Computed values

Crystal; Space group; Case; Method; Remark; Result
Au2Ag6Bi; Immm; at a pressure of 3 GPa; r²SCAN+SOC; doubtful: the k-mesh, or the interpolation on it, may be too coarse; DOS within ~0.2 eV of EF 0.242 states/eV per atom
Ta6W; C2/m; +4.5% (010) biaxial strain; TASK; -; DOS within ~0.2 eV of EF 1.006 states/eV per atom
VPt2Ge; I4/mmm; -; LDA (VWN); not the ground state; "DOS within ~0.2 eV of EF 0.817 states/eV per atom; average Fermi velocity 3.730 10⁵ m/s; spin polarisation near the Fermi level 21.04 %; max. atomic spin moment ms 0.931 μ_B"
UAgAl; P63/mmc; -; DFT-r2SCAN; -; "DOS within ~0.2 eV of EF 0.696 states/eV per atom; spin polarisation near the Fermi level 41.80 %; max. atomic spin moment ms 2.930 μ_B"